Calculated properties

1. HfCl4* on bixbyite In2O3(111) fluorinated with 3.4 bridging F per nm², adsorbed as the whole molecule, 0.56 per square nanometre: r2SCAN+rVV10 (remark: a bond of the surface opens) shortest bond from adsorbate Cl to surface In 2.62 Å, shortest bond from adsorbate Hf to surface O 2.17 Å, shortest bond from adsorbate Hf to surface F 1.99 Å, largest change in d(Hf–Cl) from the free to the adsorbed molecule 0.281 Å